Task: estimate the RPBE at r2SCAN's lattice result for a N_Si-Oᵢ pair in diamond cubic Si (space group Fd3̄m, cubic) (C1 geometry, q = 0).
Answer: mean distance from O to 2 Si neighbours (for the defect's O, 64-site cell, one k-point) 1.646 Å and mean distance from N to 3 Si neighbours (for the defect's N, 64-site cell, one k-point) 1.837 Å

Q: What does RPBE at r2SCAN's lattice give for O on N's site next to interstitial O in beta-Si3N4 (space group P63/m) (charge -1, Cs symmetry) (remark: the structure may be metastable in r2SCAN)?
A: The mean distance from O to 2 Si neighbours (for the defect's O with the longer distance to its nearest Si) is 1.653 Å and the bond length O-Si (the shortest at the defect) is 1.612 Å.